Q: What does PBEsol on r2SCAN geometries give for dissolved Re in HfC [Fm-3m] (rich limits set by the pure elements or spontaneous vacancies, ignoring other compounds) (remark: not checked against measurements)?
A: The Hf-rich equilibrium activation enthalpy of interstitial diffusion, with its most stable site as the zero of energy is 8.40 eV and the C-rich equilibrium activation enthalpy of interstitial diffusion, with its most stable site as the zero of energy is 9.61 eV.

Task: estimate the HSE06 result for the point defect Si_i in β-SiC (net spin 0 μB at charge +4 and 1 μB at charge +3) (remark: depends on the cell's size; such energies were too low in their lab check).
Answer: E_em^vert (e⁻ capture, initial q = +4) 0.66 eV, vertical optical ionization energy, electron to the conduction band, initial charge state +3 0.93 eV, vertical emission energy for radiative hole capture at charge state +3 1.30 eV and vertical optical ionization energy, hole to the valence band, initial charge state +4 1.56 eV

Q: What does r2SCAN+rVV10 give for vacancy-compensated La-doped Pca2₁ ZrO2, La on 6.25% of cation sites and vacancies on 1.56% of O sites (clamped to the polar phase's (111) plane at -2% biaxial strain, in its own lowest orientation, one quasi-random Zr30La2O63 cell) (remark: not checked against measurements)?
A: The energy referenced to the polar Pca21 film is -0.7 meV per formula unit.

Q: What does TASK give for P replacing one Si atom near the interface of the Si3N4/Si(001) stack after H addition (1.2 Å into the Si from interface 1) (remark: one site in one model; one charge is only metastable; the same calculation in HSE06 missed its lab check)?
A: The ε(+2/0) − E_VBM, Si is -0.17 eV and the ε(+1/0) − E_VBM, Si is -0.44 eV.

Q: What does ωB97X-D3(BJ) give for gaseous TaBrI4?
A: The μ is 0.27 D.

Q: What does r2SCAN give for InAlP2 (P-4m2) with Sn on 6.25% of the In sites (6.8×10²⁰ cm⁻³) (ordered alloy, periodic array of neutral dopants, at the undoped r2SCAN lattice, no spin-orbit coupling) (remark: not checked against measurements; its carriers are neither clearly free nor bound)?
A: The computed doping-induced change in the separation of the host-like conduction and valence band edges is -0.032 eV.

Q: What does RPBE give for a cluster of 6 Al atoms on the bare RuO2(110) surface (unreacted with the surface) (remark: the same calculation in r2SCAN+rVV10 missed its lab check; a larger cell may hold a lower, longer shape; rests on an intact structure that is metastable against reacting with the surface; the slab's magnetism may be an artefact)?
A: The E(heaped or upright) − E(flat-lying) is 0.65 eV.

Task: estimate the ωB97X-D3(BJ) result for the ligand-exchange reaction (COD)Pt(CH3)2 + SiH2I2 → (COD)Pt(CH3)I + SiH2ICH3 in the gas phase (cod: 1,5-cyclooctadiene).
Answer: molar entropy of the transition structure for elementary step 2 of 2 on the singlet PES relative to the separated reactants (298 K, 1 bar) -209.9 J/(mol K) and zero-point correction to the barrier measured from the separated reactants for step 2 of 2 on the singlet pathway 9.1 kJ mol⁻¹

Q: What does ωB97X-D3(BJ) give for the transition state of the gas-phase silylation Ni(CH2CHCH2)Cp + Si2Cl6 → Ni(SiCl3)Cp + SiCl3CH2CHCH2 (singlet path, step 2 of 2)?
A: The silicon–carbon distance for the bond that the reaction forms is 1.97 angstrom and the Mayer bond order of the Si–C bond formed in the reaction is 0.76.

Task: estimate the LDA on r2SCAN+rVV10 geometries result for a free-standing (101) film of 8 cation layers cut from polar orthorhombic (Pca21) ZrO2 (polar axis c, with 5 H2O taken up on each face per 37 Å² cell) (remark: not checked against measurements; includes the effect of the field from its faces' net charge; it may have no barrier to the lower form; only metastable).
Answer: energy above the monoclinic bulk (space group P21/c), with H2O referenced to the free molecule at 0 K -336.0 meV per cation

Task: estimate the HSE06 on r2SCAN+rVV10 geometries result for Te-doped 2H-MoSe2 (P63/mmc) with 2.08% of Se sites substituted (6.7×10²⁰ cm⁻³) (bulk layered crystal, periodic array of neutral dopants, at the undoped r2SCAN+rVV10 lattice, no spin-orbit coupling) (remark: not checked against measurements).
Answer: dopant-induced VB edge shift (host-core reference) 0.004 eV, spectral weight retained by the valence band edge 100 %, atom-projected weight of Te at the valence band edge E_V 0.7 %, shift of the conduction band minimum on doping, referenced to the host atomic cores -0.018 eV, conduction-band-edge spectral weight after doping 96 % and Te-projected weight of the conduction-band edge 1.3 %

Task: estimate the HSE06 (relaxed in HSE06) result for oxygen interstitial (O_i) in a-In-Ga-Zn-O with In:Ga:Zn = 5:1:6 (Fermi level at the conduction band minimum, against ½O2) (remark: a learned potential made the glass; not checked against measurements, and a related check on crystals missed).
Answer: formation energy spread (1σ) over sites at charge -2 0.30 eV